Simulation summary

hafnium carbodiimide (Pbcn) / r²SCAN / calculated smallest direct gap 3.11 eV